Computed values

TaNbSSe$_{3}$ (P3m1, trigonal) | HSE06+D3(BJ) | electronic density of states near the Fermi level (within about 0.2 eV) 0.675 states/eV per atom | shear modulus (VRH average) 31.62 GPa | isotropic Young's modulus in the Voigt–Reuss–Hill (VRH) scheme 81.22 GPa | C$_{11}$ 189.1 GPa | C$_{12}$ 61.68 GPa | C$_{13}$ 11.09 GPa
Ca$_{2}$Ga$_{3}$Si (Cm, monoclinic) | DFT-LDA | electronic density of states near the Fermi level (within about 0.2 eV) 0.394 states/eV per atom
Mg5PdAl (P4/mmm), on the lattice of Mg5PdIn | HISS | electronic density of states near the Fermi level (within about 0.2 eV) 0.295 states/eV per atom
ScCu$_{2}$Al$_{3}$ (P6/mmm, hexagonal) | DFT-LDA | electronic density of states near the Fermi level (within about 0.2 eV) 0.289 states/eV per atom
Ba$_{4}$SbP (P4/mmm, tetragonal) | r²SCAN | electronic density of states near the Fermi level (within about 0.2 eV) 0.552 states/eV per atom | Drude ħω_p (rms average over x, y and z) 2.206 eV | in-plane Drude plasma frequency 2.160 eV | c-axis Drude plasma frequency 2.296 eV | orientationally averaged ρλ figure of merit 42.49 10⁻¹⁶ Ω m² | product of resistivity and electron mean free path in the ab plane 43.09 10⁻¹⁶ Ω m²
Lu$_{2}$InSe (R$\bar{3}$m, rhombohedral) | GGA-PBEsol | electronic density of states near the Fermi level (within about 0.2 eV) 0.446 states/eV per atom | mean Fermi speed 5.071 10⁵ m/s | shear modulus (VRH average) 36.42 GPa | isotropic Young's modulus in the Voigt–Reuss–Hill (VRH) scheme 93.88 GPa | C$_{11}$ 119.3 GPa | C$_{12}$ 33.90 GPa
Sr2MgZn (P4/mmm), +1.12% shear strain between [100] and [001] | DFT-LDA | electronic density of states near the Fermi level (within about 0.2 eV) 0.766 states/eV per atom | mean Fermi speed 4.187 10⁵ m/s
MgZrRuAg (P4mm, tetragonal), using the MgZrRuRh cell parameters | TM | electronic density of states near the Fermi level (within about 0.2 eV) 0.580 states/eV per atom | mean Fermi speed 3.704 10⁵ m/s
Ta$_{2}$AgAl (I4/mmm, tetragonal) | DFT-LDA | electronic density of states near the Fermi level (within about 0.2 eV) 0.645 states/eV per atom
Ta$_{8}$MnMo (P$\bar{1}$, triclinic), P = 2.5 GPa | HSE | electronic density of states near the Fermi level (within about 0.2 eV) 0.704 states/eV per atom
CaAuInGa (C2/m, monoclinic) | GGA-PBEsol | electronic density of states near the Fermi level (within about 0.2 eV) 0.315 states/eV per atom | shear modulus (VRH average) 39.38 GPa | isotropic Young's modulus in the Voigt–Reuss–Hill (VRH) scheme 99.39 GPa | Voigt-Reuss-Hill Poisson ratio ν$_{VRH}$ 0.262 | longitudinal wave speed c$_{L}$ in a polycrystal 3.836 km/s | S-wave velocity of the polycrystalline material 2.179 km/s
HfV5 (Cmmm) | AM05 | electronic density of states near the Fermi level (within about 0.2 eV) 1.684 states/eV per atom
C15 TaCr$_{2}$, -2% uniaxial deformation along [111] | rev-vdW-DF2 | electronic density of states near the Fermi level (within about 0.2 eV) 1.024 states/eV per atom
AlHfBi (P4/nmm, tetragonal) | DFT-LDA | electronic density of states near the Fermi level (within about 0.2 eV) 0.383 states/eV per atom
lutetium (Lu) (P6$_{3}$/mmc, hexagonal) | HSE | electronic density of states near the Fermi level (within about 0.2 eV) 1.555 states/eV per atom | mean Fermi speed 3.161 10⁵ m/s
LaScZn2 (Fm-3m) | HISS (remark: doubtful: the average over energy may be far from the value at the Fermi level itself, and can even change the other way) | electronic density of states near the Fermi level (within about 0.2 eV) 0.728 states/eV per atom
SrNiZnGe$_{2}$ (I4mm, tetragonal) | BLYP | electronic density of states near the Fermi level (within about 0.2 eV) 0.467 states/eV per atom
Sr$_{2}$Cd$_{4}$AlInSi$_{2}$ (C2, monoclinic), P = 1.5 GPa | HSE | electronic density of states near the Fermi level (within about 0.2 eV) 0.189 states/eV per atom
Pd8TeS (P-4), -1.6% biaxial strain in the (001) plane | r²SCAN | electronic density of states near the Fermi level (within about 0.2 eV) 0.453 states/eV per atom | strain-induced change in total energy 3.162 meV/atom | mean in-plane stress (negative in compression) -1.899 GPa
Ba$_{2}$CuPdGe$_{6}$ (Amm2, orthorhombic) | HSE | electronic density of states near the Fermi level (within about 0.2 eV) 0.276 states/eV per atom
Pd$_{2}$CuAl$_{4}$ (P4/mmm, tetragonal) | GGA-PBEsol | electronic density of states near the Fermi level (within about 0.2 eV) 0.282 states/eV per atom | shear modulus (VRH average) 48.27 GPa | isotropic Young's modulus in the Voigt–Reuss–Hill (VRH) scheme 129.6 GPa | C$_{11}$ 219.3 GPa | C$_{12}$ 68.06 GPa | C$_{13}$ 120.6 GPa
WReS3Te (P3m1), +2.25% shear strain between [0001] and [1-100] | HSE06+D3(BJ) | electronic density of states near the Fermi level (within about 0.2 eV) 0.281 states/eV per atom | strain-induced change in total energy 0.704 meV/atom | τ$_{shear}$ 0.547 GPa
CaIr2SiPb (I4mm) | r²SCAN | electronic density of states near the Fermi level (within about 0.2 eV) 0.272 states/eV per atom
Cu$_{7}$P (Fm$\bar{3}$m, cubic) | MN15-L | electronic density of states near the Fermi level (within about 0.2 eV) 0.288 states/eV per atom